Simulation summary

When SrAuTeF (space group P4/nmm) is calculated with PET-MAD-S 1.6+D3(BJ) (machine-learned potential), the lowest optical phonon at the zone centre (negative if imaginary) is -40.38 cm⁻¹. When Nb2V2B3 (space group C2/m) is calculated with MACE-MPA-0 (machine-learned potential), the lowest optical phonon at the zone centre (negative if imaginary) is 160.6 cm⁻¹. When Lu3O8 (space group P-62m, hexagonal) is calculated with DFT-r2SCAN, the lowest optical phonon at the zone centre (negative if imaginary) is -480.7 cm⁻¹. We ran PET-MAD-S 1.6 (machine-learned potential) on Nb3PbC (space group Cmcm) and found that its lowest optical phonon at the zone centre (negative if imaginary) is 65.96 cm⁻¹. We ran PET-OMat-S (machine-learned potential) on KCr2F7 (space group Cmmm, orthorhombic) (remark: not the ground state) and found that its lowest optical phonon at the zone centre (negative if imaginary) is -176.4 cm⁻¹. When GaAl5P5Sb (space group P3m1, trigonal) is calculated with GFN1-xTB (tight binding), the lowest optical phonon at the zone centre (negative if imaginary) is 25.77 cm⁻¹. When Sr2GeTe4 (space group P2_1/m, monoclinic) is calculated with PET-OMat-S (machine-learned potential), the lowest optical phonon at the zone centre (negative if imaginary) is -39.87 cm⁻¹. We ran DFT-PBEsol on SnHgS2 (space group P-3m1) and found that its lowest optical phonon at the zone centre (negative if imaginary) is 14.08 cm⁻¹. When AgCu2TiSe4 (space group I-42m) is calculated with SevenNet-l3i5 (machine-learned potential), the lowest optical phonon at the zone centre (negative if imaginary) is 29.94 cm⁻¹. We ran DFT-PBEsol on CsUO3Br (space group P2_1/m, monoclinic) (+1% axial strain in the [010] direction) and found that its lowest optical phonon at the zone centre (negative if imaginary) is 27.63 cm⁻¹, its mean electronic relative permittivity is 3.818 and its long-wavelength refractive index (mean over directions) is 1.954. When Y4PdAu2Zn (space group R-3m, rhombohedral) is calculated with DFT-PBEsol, the lowest optical phonon at the zone centre (negative if imaginary) is 40.23 cm⁻¹. We ran MACE-MPA-0 (machine-learned potential) on WPd4Ag (space group Pmmm, orthorhombic) and found that its lowest optical phonon at the zone centre (negative if imaginary) is 63.55 cm⁻¹. When HfTaVN3 (space group P3m1, trigonal) is calculated with PET-OMAD-S (machine-learned potential), the lowest optical phonon at the zone centre (negative if imaginary) is 105.5 cm⁻¹. We ran SevenNet-l3i5 (machine-learned potential) on La2Er2In2O (space group I4/mmm, tetragonal) and found that its lowest optical phonon at the zone centre (negative if imaginary) is 46.75 cm⁻¹. We ran EAM (force field) on Mg3AuAg2 (space group P4/mmm, tetragonal) and found that its lowest optical phonon at the zone centre (negative if imaginary) is 79.27 cm⁻¹. When Ir5Pt (space group P4/mmm) is calculated with MACE-MPA-0 (machine-learned potential), the lowest optical phonon at the zone centre (negative if imaginary) is 71.67 cm⁻¹. When Ba5SrLa2Cd8 (space group I4/mmm, tetragonal) is calculated with PET-MAD-S 1.6 (machine-learned potential), the lowest optical phonon at the zone centre (negative if imaginary) is 20.63 cm⁻¹. We ran DFT-HSE06 on Rh7Ag (space group Fm-3m, cubic) and found that its lowest optical phonon at the zone centre (negative if imaginary) is 100.8 cm⁻¹. We ran r²SCAN+D3(BJ) on C3H5N3O4 (space group Cc, monoclinic) (1.5 GPa) and found that its lowest optical phonon at the zone centre (negative if imaginary) is 66.07 cm⁻¹. We ran MACE-MPA-0 (machine-learned potential) on SnHgZn2S4 (space group I-42m) and found that its lowest optical phonon at the zone centre (negative if imaginary) is 39.80 cm⁻¹. When Mg3IrO6 (space group R-3, rhombohedral) is calculated with MACE-MPA-0 (machine-learned potential), the lowest optical phonon at the zone centre (negative if imaginary) is 101.0 cm⁻¹. When HfTiAsP (space group P6_3mc, hexagonal) is calculated with PET-MAD-S 1.6 (machine-learned potential), the lowest optical phonon at the zone centre (negative if imaginary) is 83.59 cm⁻¹. When Sc6AgTeSe (space group P-62m, hexagonal) is calculated with MACE-MPA-0 (machine-learned potential), the lowest optical phonon at the zone centre (negative if imaginary) is -25.19 cm⁻¹. When FePt3Pd3 (space group Cm) is calculated with PET-OMat-S (machine-learned potential), the lowest optical phonon at the zone centre (negative if imaginary) is 69.55 cm⁻¹. We ran MACE-MPA-0 (machine-learned potential) on Hf2ZrMoO8 (space group P-42m, tetragonal) and found that its lowest optical phonon at the zone centre (negative if imaginary) is 32.06 cm⁻¹. When Mn2Zr2CSn2 (space group I4/mmm, tetragonal) is calculated with DFT-PBEsol, the lowest optical phonon at the zone centre (negative if imaginary) is 86.75 cm⁻¹. When Ca2RuAgO6 (space group R3, rhombohedral) is calculated with MACE-MPA-0 (machine-learned potential), the lowest optical phonon at the zone centre (negative if imaginary) is 62.46 cm⁻¹. We ran DFT-HSE06 on Nb3TiC2Ge2 (space group P3m1, trigonal) and found that its lowest optical phonon at the zone centre (negative if imaginary) is 101.0 cm⁻¹. We ran N12 on HfZrAg (space group P4/nmm) and found that its lowest optical phonon at the zone centre (negative if imaginary) is 65.01 cm⁻¹. When a two-dimensional structure of B2NP is calculated with SevenNet-0 (machine-learned potential), the lowest optical phonon at the zone centre (negative if imaginary) is -122.3 cm⁻¹. When Fe3Ir (space group Immm, orthorhombic) is calculated with MACE-MPA-0 (machine-learned potential), the lowest optical phonon at the zone centre (negative if imaginary) is 108.9 cm⁻¹. When Nb4Ru5Cu (space group C2/m, monoclinic) is calculated with PET-MAD-S 1.6 (machine-learned potential), the lowest optical phonon at the zone centre (negative if imaginary) is 59.74 cm⁻¹.